Simulation summary

When tetragonal MoTi5Si2 (P-4m2, No. 115) is calculated with DFT-PBEsol, the lowest optical phonon at the zone centre (negative if imaginary) is 110.4 cm⁻¹.